First-principles data

1. monoclinic Ag4AlF7 (C2/m, monoclinic): r²SCAN (remark: has imaginary modes) electronic permittivity 3.02, refractive index 1.74, birefringence 0.064, reflectance below the gap 0.073, electronic polarisability 16.1 Å³ per formula unit, highest polar longitudinal frequency 684 cm-1
2. SrV6O11 (Cc): r2SCAN+U rms displacement at 298 K (O, a) 0.075 Å, rms displacement at 298 K (O, b) 0.076 Å, rms displacement at 298 K (O, c) 0.074 Å
3. orthorhombic AgCs2NbSe4 (Fddd, orthorhombic): r2SCAN+rVV10 isochoric specific heat at 298 K 0.245 J/(g K)
4. tetragonal Ba5Dy8O21Zn4 (I4/m, tetragonal): r²SCAN isochoric specific heat at 298 K 0.311 J/(g K)